Calculated properties

Calculations on spinel cobalt ferrite (under 6 GPa pressure) with PBEsol (remark: doubtful: two programs disagree under PBEsol) yield a density of states within about 0.4 eV of the Fermi level of 0.788 states/eV per atom and a spin polarisation near the Fermi level of -91.72 %.
With HSE06, we obtain for HfTa6Nb2 in P-3m1 (remark: doubtful: it includes the strain energy of another functional's geometry) a formation energy of 0.04 eV/atom.
Calculations on Sr2CaBr6 in C2/m (+1.5% strain applied along the [001] axis) with PBEsol+D3(BJ) yield a volume of 31.8 Å³/atom.
With optPBE-vdW, we obtain for SrLiSb in P63/mmc an electron effective mass of 0.37 m_e.
With r2SCAN, we obtain for URuB4 in Cmmm (+1% strain applied along the [001] axis) a density of states within about 0.4 eV of the Fermi level of 0.843 states/eV per atom, an energy relative to the unstrained cell of 1.202 meV/atom and a uniaxial stress, positive in tension of 3.531 GPa.
Calculations on NpCo2Ge2 in I4/mmm with PET-OMat-S (machine-learned potential) (remark: without LO-TO splitting) yield a highest zone-center phonon of 289 cm-1.
With r2SCANh, we obtain for Li4SnSiS6 in P1 (+4.5% strain applied along the [100] axis) a computed band gap of 3.43 eV.
With HSE06, we obtain for W2Mo4AlGa in P-1 (P-1-ordered) (remark: doubtful: it includes the strain energy of another functional's geometry) a formation energy of -0.14 eV/atom.
With LDA, we obtain for AsF4 in P1 a computed band gap of 4.68 eV.
With MACE-MPA-0 (machine-learned potential), we obtain for V5Ge in P-62m a lowest optical phonon at the zone centre (negative if imaginary) of -68.87 cm⁻¹.
With HSE06, we obtain for BaBi2HfO6 in R3 a computed smallest direct gap of 4.183 eV and a median energy of the optical transitions of 7.942 eV.
Calculations on Y4Hf3 in I4/mmm (+3% equibiaxial strain in (001), other strain components zero) with r2SCAN (remark: doubtful: the average over energy may be far from the value at the Fermi level itself, and can even change the other way) yield a density of states within about 0.2 eV of the Fermi level of 1.645 states/eV per atom.